DFT results

Crystal	Space group	System	Method	Remark	Result
ordered NbWS$_{2.5}$Se$_{1.5}$	P3m1	external pressure of 3 GPa	r2SCAN+D3(BJ)	-	mean atomic volume 18 Å³/atom
Lu$_2$AlNbO$_7$	Cm	ε$_{biax}$ = +1.6% in the (001) plane	GGA-PBEsol	doubtful	electron effective mass m* 2.70 m0
Sc$_5$NiAg$_4$	P4/mmm	-	GGA-PBEsol	-	elastic tensor component C$_{33}$ 114.0 GPa; elastic tensor component C$_{44}$ 47.34 GPa; isotropic Poisson ratio (VRH) 0.348; v$_L$ (polycrystal) 4.668 km s⁻¹; polycrystalline shear wave velocity 2.251 km s⁻¹; θ$_D$^el 285.0 K
Ba2CdP2	Cmc21	-	r²SCAN	-	mean atomic volume 31 Å³/atom